DFT results

## 4H-SiC, Mg–N complex (MgSi–NC), 4H polytype, charge +1, spin 1, on the hexagonal site of C and the quasi-cubic site of Si, about Cs symmetry, nucleus: C with 4 Si at 1.88 to 1.90 Å, 2.9 Å from the atom with the most spin, mean of 2 alike
DFT-HSE06 results
principal ¹³C hyperfine value (smallest in size): 1.81 MHz
principal ¹³C hyperfine value (middle in size): 2.00 MHz
principal ¹³C hyperfine value (largest in size): 11.1 MHz
core-polarization part of the isotropic ¹³C hyperfine coupling: -3.42 MHz